Simulation summary

bare Cu(111), F atom (bonded to Al) of intact adsorbed AlF3, coverage 1.14 per nm²; PBEsol ΔSCF on r2SCAN+rVV10 geometries (remark: not checked against measurements); F 1s BE shift (after adding the work function of the surface without adsorbates, reference: F attached to Al in AlF3 vapor) -4.04 eV
clean RuAl(110) slab, F atom (in CF; bonded to C) of reacted CF2 (split into CF (on Ru) and F (on Al)), coverage 1.00 per nm²; r2SCAN ΔSCF on r2SCAN+rVV10 geometries (remark: not checked against measurements; other products may be lower); F 1s BE shift (after adding the work function of the surface without adsorbates, reference: F attached to C in CF2 vapor) -4.85 eV; initial-state component of the F 1s binding energy shift with respect to F bound to C in gaseous CF2, vacuum-referenced by adding the adsorbate-free surface's work function -0.87 eV; core-hole screening part of the F 1s CLS relative to F bonded to C in an isolated CF2 molecule, with the pre-adsorption surface work function added to the binding energy -3.98 eV